Crystal	Symmetry	Method	Unscreened plasma frequency [eV]	Root-mean-square Fermi velocity [×10⁵ m/s]	Product of electrical resistivity ρ and carrier mean free path λ [×10⁻¹⁶ Ω m²]	Minimum plasma frequency [eV]	ħω_p (max) [eV]	Resistivity–mean free path product along the best axis [×10⁻¹⁶ Ω m²]
Ca2ScRh5B2	P4/mbm	DFT (r2SCAN)	3.96	4.97	16.7	3.89	4.11	14.0
Sc2Mg	C2/m	DFT (r2SCAN)	1.83	2.03	34.3	1.33	2.23	27.4
intermetallic ScAuGa	Pnma	DFT (r2SCAN)	4.08	5.54	17.2	3.71	4.45	14.4
PdAu₃I₈ (palladium gold iodide)	C2/m	r2SCAN+rVV10	2.73	4.51	31.3	0.20	3.54	19.0
Cs₂Rb₃SrBr₆ (cesium rubidium strontium bromide)	C2/m	r2SCAN+rVV10	1.68	4.44	84.6	1.38	2.02	64.0
intermetallic MgRh₅Zn₆	Immm	DFT (r2SCAN)	4.46	5.94	16.4	4.13	4.98	14.7
YNiRh	Imma	DFT (r2SCAN)	3.80	3.05	11.5	3.54	3.96	10.1
Ba6RhPt2	Pnnm	DFT (r2SCAN)	1.66	2.79	52.8	1.09	1.93	39.1
Ca₃Ge₂N₂	P2₁/m	DFT (r2SCAN)	2.60	6.25	45.4	0.50	4.39	16.0
Na3Ba7Pd2	Cmmm	DFT (r2SCAN)	2.15	3.47	40.0	1.86	2.37	32.6
Ti₂MnIr₂AuAl₂	P4̄m2	DFT (r2SCAN)	3.29	4.43	21.1	3.24	3.38	19.4
intermetallic Ir₂WAl	P4/mmm	DFT (r2SCAN)	5.92	9.63	13.6	5.89	5.99	13.4
Nb5W4Mn	P4/mmm	DFT (r2SCAN)	6.05	6.08	9.00	4.92	6.55	7.70
intermetallic Sc₆RhAl₅	Cmmm	DFT (r2SCAN)	2.19	3.11	33.6	1.97	2.30	29.7
intermetallic Sr₅Cu₂Zn₅	C2/m	DFT (r2SCAN)	3.38	4.56	22.3	2.93	3.97	16.4
La₃Ni₂Si₃ (lanthanum nickel silicide)	Cmcm	DFT (r2SCAN)	1.99	2.56	33.4	1.56	2.55	21.9
intermetallic ScRh₄ZnGa₂	P4/mmm	DFT (r2SCAN)	3.81	6.24	24.5	3.76	3.83	23.8
ScTiCu₄ZnGa	P4/mmm	DFT (r2SCAN)	4.20	4.84	14.6	4.16	4.21	14.4
intermetallic Y₆AgIn₃	P2₁/m	DFT (r2SCAN)	1.56	1.87	41.5	1.35	1.76	33.5
intermetallic Ag₅InSn	P4/mmm	DFT (r2SCAN)	7.47	11.6	10.5	7.41	7.59	10.3
Na₄PaNp₃N₈ (sodium protactinium neptunium nitride)	R3̄m	DFT (r2SCAN)	1.38	2.71	75.1	0.12	1.69	50.3
NiCoVS₄ (nickel cobalt vanadium sulfide)	Imma	DFT (r2SCAN)	2.16	2.11	25.2	1.92	2.47	20.3
intermetallic BaMg₂AuIn	I4mm	DFT (r2SCAN)	4.84	5.92	13.1	4.55	4.97	11.4
intermetallic LaYSn	I4/mmm	DFT (r2SCAN)	1.96	2.98	40.7	1.20	2.25	31.5